gaseous Zr(CF3)Cl3, name: trichloro(trifluoromethyl)zirconium; ωB97M-V//ωB97X-D3(BJ); F 2p character of the vertically ionized orbital: 39 %; C 2p character of the vertically ionized orbital: 22 %; Zr 4d character of the vertically ionized orbital: 16 %; C 2s character of the vertically ionized orbital: 10 %; Cl 3p character of the vertically ionized orbital: 4 %; proportion of the orbital vacated on vertical ionisation lying outside the occupied shells of the free atoms: 4 %
gaseous PdF4, name: palladium tetrafluoride; ωB97M-V//ωB97X-D3(BJ); F 2p character of the vertically ionized orbital: 55 %; Pd 4d character of the vertically ionized orbital: 44 %; root-mean-square orbital radius r_rms of the electron removed by vertical ionization: 1.5 Å
gaseous IF6, name: iodine hexafluoride; ωB97M-V//ωB97X-D3(BJ); F 2p character of the vertically ionized orbital: 66 %; I 5s character of the vertically ionized orbital: 32 %; root-mean-square orbital radius r_rms of the electron removed by vertical ionization: 1.8 Å
gaseous S2F10, name: disulfur decafluoride; ωB97M-V//ωB97X-D3(BJ); F 2p character of the vertically ionized orbital: 65 %; S 3p character of the vertically ionized orbital: 20 %; S 3s character of the vertically ionized orbital: 9 %; proportion of the orbital vacated on vertical ionisation lying outside the occupied shells of the free atoms: 7 %; root-mean-square orbital radius r_rms of the electron removed by vertical ionization: 1.8 Å
gaseous ZnH(CF3), name: hydrido(trifluoromethyl)zinc; ωB97M-V//ωB97X-D3(BJ); F 2p character of the vertically ionized orbital: 32 %; H 1s character of the vertically ionized orbital: 28 %; C 2p character of the vertically ionized orbital: 20 %; C 2s character of the vertically ionized orbital: 13 %; proportion of the orbital vacated on vertical ionisation lying outside the occupied shells of the free atoms: 7 %; root-mean-square orbital radius r_rms of the electron removed by vertical ionization: 1.9 Å
gaseous LaF3, name: lanthanum trifluoride; ωB97M-V//ωB97X-D3(BJ); F 2p character of the vertically ionized orbital: 93 %; La 5p character of the vertically ionized orbital: 5 %; root-mean-square orbital radius r_rms of the electron removed by vertical ionization: 2.2 Å
gaseous GeHF3, name: trifluorogermane; ωB97M-V//ωB97X-D3(BJ); F 2p character of the vertically ionized orbital: 60 %; H 1s character of the vertically ionized orbital: 31 %; root-mean-square orbital radius r_rms of the electron removed by vertical ionization: 1.7 Å